Computed values

- trigonal MoZrS2Te2 [P3m1], indium on the molybdenum site, 1 in every 4 substituted: rVV10 electronic DOS in a window of about ±0.4 eV centered on the Fermi energy 0.605 states/eV per atom
- tetragonal GaBa5Si2 [I4/mcm]: DFT (r2SCAN) electronic DOS in a window of about ±0.4 eV centered on the Fermi energy 0.835 states/eV per atom
- monoclinic Ni2MgCa2 [C2/m], manganese on the magnesium site, 1 in every 7 substituted: DFT (PBEsol) electronic DOS in a window of about ±0.4 eV centered on the Fermi energy 0.521 states/eV per atom, spin polarization near the Fermi level -2.47 %, total spin moment ms of the cell 4.441 μ_B, maximum spin magnetic moment on a single atom 3.532 μ_B
- tetragonal ZnPt4Sc2Si3 [P-4m2], neutral platinum self-interstitial, 30-atom simulation cell: DFT (LDA) electronic DOS in a window of about ±0.4 eV centered on the Fermi energy 0.573 states/eV per atom
- tetragonal Al4AuPd3Ca2 [P-4m2], zirconium on the calcium site, 1 in every 8 substituted: DFT (r2SCAN) electronic DOS in a window of about ±0.4 eV centered on the Fermi energy 0.497 states/eV per atom
- Ta5NbC6 [P-3m1], neutral Ta-on-Nb antisite, 48-atom cell: hybrid DFT (HSE06) electronic DOS in a window of about ±0.4 eV centered on the Fermi energy 0.242 states/eV per atom
- tetragonal Pd4Sr2PSb3 [P-4m2], arsenic on the phosphorus site, 1 in every 4 substituted: HSEsol electronic DOS in a window of about ±0.4 eV centered on the Fermi energy 0.386 states/eV per atom
- tetragonal Cu2CaP2 [I4/mmm], arsenic on the phosphorus site, 1 in every 18 substituted: BEEF-vdW electronic DOS in a window of about ±0.4 eV centered on the Fermi energy 0.272 states/eV per atom
- orthorhombic PtGe2(110) [Pnnm], film thickness 16.9 Å: DFT (r2SCAN) electronic DOS in a window of about ±0.4 eV centered on the Fermi energy 0.327 states/eV per atom
- Ta4W2Mo3 [P-3m1], Hf substituting for Ta (next to 7 Mo, 4 Ta and 3 W), 6.25% Hf: MS1 electronic DOS in a window of about ±0.4 eV centered on the Fermi energy 0.647 states/eV per atom
- MoFeRh14 [P4/mmm], Ni substituting for Rh (site 2 of 5), 1 in 28: DFT (r2SCAN) electronic DOS in a window of about ±0.4 eV centered on the Fermi energy 1.082 states/eV per atom, spin polarization near the Fermi level -2.62 %, total spin moment ms of the cell 8.813 μ_B, maximum spin magnetic moment on a single atom 3.409 μ_B
- tetragonal Y8Ge5Te [I-4]: SOGGA electronic DOS in a window of about ±0.4 eV centered on the Fermi energy 0.684 states/eV per atom
- cubic Co3Fe5 [Im-3m]: DFT (PBEsol) electronic DOS in a window of about ±0.4 eV centered on the Fermi energy 0.697 states/eV per atom, spin polarization near the Fermi level -40.83 %, maximum spin magnetic moment on a single atom 2.641 μ_B, magnetocrystalline anisotropy energy (MAE, easy axis positive) 0.000 meV per atom, MCA energy density (+ easy axis, − easy plane) 0.000 MJ/m³, orbital magnetic moment of the most magnetic element 0.052 μ_B
- monoclinic Ni5Pt3GeSi3 [Pm], neutral interstitial oxygen, 24-atom simulation cell: DFT (LDA) electronic DOS in a window of about ±0.4 eV centered on the Fermi energy 0.317 states/eV per atom
- SrScAg2 [P4/mmm], In substituting for Ag, 1 in 16: DFT (PBEsol) electronic DOS in a window of about ±0.4 eV centered on the Fermi energy 0.768 states/eV per atom
- tetragonal ScCaSe2 [P4/mmm]: SCAN+rVV10 electronic DOS in a window of about ±0.4 eV centered on the Fermi energy 0.441 states/eV per atom
- Sr2AgGa [P21/m]: r2SCAN+SOC electronic DOS in a window of about ±0.4 eV centered on the Fermi energy 0.659 states/eV per atom
- tetragonal Ga4Zn3Sr2Si [P-4m2], neutral zinc vacancy (5-fold site), 30-atom simulation cell: DFT (PBEsol) electronic DOS in a window of about ±0.4 eV centered on the Fermi energy 0.353 states/eV per atom
- tetragonal PdBe12 [I4/mmm], silver on the palladium site, 1 in every 4 substituted: r2SCAN+rVV10 electronic DOS in a window of about ±0.4 eV centered on the Fermi energy 0.173 states/eV per atom
- monoclinic Pt6ScY5 [C2/m]: OFR2 electronic DOS in a window of about ±0.4 eV centered on the Fermi energy 0.570 states/eV per atom
- cubic Cu2Ag [Fd-3m], neutral silver on the copper site, 48-atom simulation cell: BEEF-vdW electronic DOS in a window of about ±0.4 eV centered on the Fermi energy 0.282 states/eV per atom
- ThBi [Imma], Sb substituting for Bi (next to 4 Bi and 8 Th), 1 in 16: DFT (r2SCAN) electronic DOS in a window of about ±0.4 eV centered on the Fermi energy 0.922 states/eV per atom
- cubic Al7Cu [Fm-3m], silver on the copper site, Ag doping level: 12.5%: DFT (LDA) (remark: doubtful: the k-mesh, or the interpolation on it, may be too coarse) electronic DOS in a window of about ±0.4 eV centered on the Fermi energy 0.366 states/eV per atom
- Ti3MoGa2 [P4/mmm], In substituting for Ga, 1 in 8: r2SCAN+SOC electronic DOS in a window of about ±0.4 eV centered on the Fermi energy 0.645 states/eV per atom